{"compound": "[Cu(Me-amd)]2 + SiH4 thermal ALD process for Cu on Cu(111)", "system": "doses: 10 Pa for 2 s then 100 Pa for 10 s, with 5 s purges, Me-amd: N,N'-dimethylacetamidinate", "method": "a mean-field microkinetic model on RPBE//rev-vdW-DF2 (worse than guessing on published processes)", "remark": "this model missed its lab check; the precursor already loosens a ligand as it lands; the model has no sink for the precursor's carbon, so any that stays limits growth; no growth of Cu, with solid Cu15Si4 favoured; that may be false, as this functional puts deposition too far uphill", "net number of Cu atoms deposited per unit area per cycle at 100 °C [atoms/nm²]": 0.00}